Calculated properties

| formula | system | theory | remark | initial-state chemical shift of the O 1s binding energy from its mean in the defect-free film [eV] | initial-state oxygen 1s core-electron binding energy minus that of the same atom without the defect [eV] |
|---|---|---|---|---|---|
| amorphous InGaZnO$_4$ cooled from the melt at 270 K/ps | O atom (of a hydroxyl; neighbours In at 2.16 Å (which has 6 O), In at 2.25 Å (6 O), Zn at 2.26 Å (5 O), Zn at 2.45 Å (5 O); H at 0.969 Å; 0.97 Å from the defect) at interstitial H (charge +1; as a hydroxyl; nearest metals In at 2.5 Å, Zn at 2.5 Å, Zn at 2.7 Å, Zn at 2.7 Å and In at 2.7 Å) | r2SCAN | not checked against measurements; a learned potential made the glass; without the cell's charged background, about 0.2 eV higher per unit of positive charge; with the core hole its sign may differ | 0.90 | 1.48 |